Computed values

rev-vdW-DF2 run on *CH3N → *CH3 + *N over Mo(321) (remark: this method missed its lab check) finished: activation barrier from the adsorbed reactant = 1.47 eV
rev-vdW-DF2 run on the reaction RuO(tmm)* → Ru(tmm)* + O* on Ru(10-11), tmm: trimethylenemethane (remark: this method missed its lab check) finished: activation barrier from the adsorbed reactant = 0.54 eV
r2SCAN+rVV10//rev-vdW-DF2 run on the reaction CH2CH* → CH2C* + H* on Si-terminated CoSi2(111) (remark: the same calculation in rev-vdW-DF2 missed its lab check) finished: activation barrier from the adsorbed reactant = 1.29 eV
r2SCAN+rVV10//rev-vdW-DF2 run on the reaction CH3CH(CH3)NCHC* → CH3C(CH3)NCHC* + H* on Si-terminated NiSi2(111) (remark: the same calculation in rev-vdW-DF2 missed its lab check) finished: activation barrier from the adsorbed reactant = 1.34 eV
rev-vdW-DF2 run on reaction Ni(tmeda)Cl* → NiCl* + tmeda* on Ni/Si-terminated NiSi(111), tmeda: tetramethylethylenediamine (remark: this method missed its lab check) finished: activation barrier from the adsorbed reactant = 0.51 eV
optB88-vdW//rev-vdW-DF2 run on CCHCHCHC(a) → CHCHCHC(a) + C(a) on Rh(111) precovered with 4.0 × 10¹⁴ N atoms/cm², 1.01 nm² cell (remark: the same calculation in rev-vdW-DF2 missed its lab check on clean surfaces' barriers) finished: activation barrier from the adsorbed reactant = 1.82 eV, energy of the transition state less that on the clean surface, both relative to the gas = 0.65 eV
RPBE//rev-vdW-DF2 run on reaction N2H4* → 2 NH2* on N-terminated ε-TaN(10-11) finished: activation barrier from the adsorbed reactant = 0.28 eV, energy of the transition state relative to the gas-phase reactant = -0.89 eV
RPBE//rev-vdW-DF2 run on reaction Mo((CH3)3CNH)(NH)* → Mo((CH3)3CNH2)N* on Mo/N-terminated β-Mo2N(001) finished: activation barrier from the adsorbed reactant = 1.69 eV
optB88-vdW//rev-vdW-DF2 run on CH2_ads → CH_ads + H_ads on aluminum-terminated Al3Ta(110) (remark: the same calculation in rev-vdW-DF2 missed its lab check) finished: activation barrier from the adsorbed reactant = 0.97 eV
rev-vdW-DF2 run on surface reaction SiClF2_ads → SiF2_ads + Cl_ads on C54-type TiSi2(131) terminated by both Si and Ti atoms (axis convention a < b < c) (remark: this method missed its lab check) finished: activation barrier from the adsorbed reactant = 0.00 eV
rev-vdW-DF2 run on reaction Ni(iPr-amd)* → Ni(CH3CH(CH3)NC(CH3)NC(CH3)CH3)* + H* on Al/Ni-terminated NiAl(110), iPr-amd: N,N'-diisopropylacetamidinate (remark: this method missed its lab check) finished: activation barrier from the adsorbed reactant = 1.30 eV
rev-vdW-DF2 run on dissociation of adsorbed Si3H8 to adsorbed SiH3SiH2SiH2 and H on Sc/Si-terminated ScSi(010) (unit cell with c < a < b) (remark: this method missed its lab check; it probably has a faster way to split) finished: activation barrier from the adsorbed reactant = 0.09 eV, energy of the transition state relative to the gas-phase reactant = -2.18 eV
rev-vdW-DF2 run on elementary step CNH2* → NH2* + C* on the silicon-terminated (011) surface of PtSi (indexed with b < a < c) (remark: this method missed its lab check; the surface itself rearranges; a much lower path may exist) finished: activation barrier from the adsorbed reactant = 1.69 eV
RPBE//rev-vdW-DF2 run on reaction Mo((CH3)3CN)* → Mo* + (CH3)3CN* on Si-terminated hexagonal MoSi2(10-11) (remark: the saddle has no imaginary mode on a rigid slab; the barrier may be too low, as DFT didn't follow the whole path) finished: activation barrier from the adsorbed reactant = 1.12 eV
optB88-vdW//rev-vdW-DF2 run on CoO* dissociation to Co* and O* on the Co(0001) surface (remark: the same calculation in rev-vdW-DF2 missed its lab check; the saddle has no imaginary mode on a rigid slab) finished: activation barrier from the adsorbed reactant = 0.06 eV
r2SCAN+rVV10//rev-vdW-DF2 run on HCO_ads → CH_ads + O_ads on aluminum-terminated Al3Ti(110) (remark: the same calculation in rev-vdW-DF2 missed its lab check) finished: activation barrier from the adsorbed reactant = 0.16 eV
RPBE//rev-vdW-DF2 run on *CH2CH(CH2)O → *CH2CH(CH)O + *H over Ir(111) finished: activation barrier from the adsorbed reactant = 0.91 eV
optB88-vdW//rev-vdW-DF2 run on SiHF3(a) → SiHF2(a) + F(a) on CoSi(100)-Co/Si (remark: the same calculation in rev-vdW-DF2 missed its lab check) finished: activation barrier from the adsorbed reactant = 0.66 eV, energy of the transition state relative to the gas-phase reactant = -0.48 eV
RPBE//rev-vdW-DF2 run on the reaction AlCpI* → AlI* + (Cp)* on Al-terminated θ-CuAl2(001) finished: activation barrier from the adsorbed reactant = 0.43 eV
optB88-vdW//rev-vdW-DF2 run on surface decomposition of SiF4* to SiF3* + F* on the Si termination of tetragonal-phase WSi2(112) (remark: the same calculation in rev-vdW-DF2 missed its lab check; DFT didn't follow the whole path) finished: activation barrier from the adsorbed reactant = 0.90 eV, energy of the transition state relative to the gas-phase reactant = 0.61 eV
r2SCAN+rVV10//rev-vdW-DF2 run on *CH2CHO → *CHCHO + *H over Cu(111) (remark: the same calculation in rev-vdW-DF2 missed its lab check) finished: activation barrier from the adsorbed reactant = 1.07 eV
r2SCAN+rVV10//rev-vdW-DF2 run on elementary step Al(CH3)2ClF* → Al(CH3)ClF* + CH3* on Al-terminated γ-phase TiAl(110) (remark: the same calculation in rev-vdW-DF2 missed its lab check; the slab's lower magnetic state isn't used) finished: activation barrier from the adsorbed reactant = 0.79 eV
optB88-vdW//rev-vdW-DF2 run on reaction Ir(EtCp)* → Ir* + (EtCp)* on Al/Ir-terminated IrAl(110) (remark: the same calculation in rev-vdW-DF2 missed its lab check; the barrier may be too low, as DFT didn't follow the whole path; a much lower path may exist; DFT didn't follow the whole path) finished: activation barrier from the adsorbed reactant = 2.26 eV
RPBE//rev-vdW-DF2 run on the reaction Ni(cyclo[C(CHCH3)CHCHCHCH])* → Ni* + cyclo[C(CHCH3)CHCHCHCH]* on Ni-terminated δ-Ni2Si(100) (axes b < a < c) finished: activation barrier from the adsorbed reactant = 0.91 eV